Crystal & Symmetry & Case & lab value & Theory & Result \\
\hline
NaCl-type BiLa & - & - & formation enthalpy = -53 kcal/mol (NaCl type) & r²SCAN & formation energy -1.3 eV per atom \\
Pd$_5$S$_2$ & C2/c, No. 15 & (110) facet & - & RPA, on RPBE's structures & adsorption energy of OH in the RPA 0.48 eV \\
O$_8$SnZr$_3$ & P$\bar{4}$3m, No. 215 & - & - & HSE06 & computed band gap 5.8 eV \\
HfSeTa & P4/nmm, No. 129 & - & - & r²SCAN+D4 & shear modulus 48 GPa; Young's modulus 116 GPa \\
OSi$_2$Sr$_6$ & P2$_1$/c, No. 14 & - & - & r²SCAN & bulk modulus 29 GPa \\
Al$_2$GeTe & I$\bar{4}$2d, No. 122 & neutral Al monovacancy ($\mathrm{V_{Al}}$), Al-rich & - & r²SCAN & formation energy 2.4 eV \\
MoRu$_7$ & P$\bar{6}$m2, No. 187 & - & - & r²SCAN & magnetic moment 0.0 μB per atom \\
CdCu$_2$Se$_4$Sn & I$\bar{4}$2m, No. 121 & - & - & LDA & bulk modulus 69 GPa \\